Formula  Symmetry  System  Functional  Theoretical band gap [eV]
trigonal Ta₄CP₂N  P3̄m1  in the V₄CP₂N lattice  HSE12  0.00
orthorhombic Zn₃TeS₂  I2₁2₁2₁  +3% (001) biaxial strain  DFT (PBEsol)  0.70
MgZn4Se5  I-4  -  hybrid DFT (HSE06)  2.66
HfPtPdZn  I-4m2  -  DFT (LDA)  0.00